Computed values

Crystal & Space group & Theory & Magnetic moment [Bohr magnetons per atom] \\
\hline
Co$_2$Ni$_4$P$_6$Sr$_3$ & No. 71 & r²SCAN & 0.0 \\